Simulation summary

Calculations on a two-dimensional structure of Cr3Se4 with GGA-PBEsol yield a magnetic moment of 1.43 μB per atom.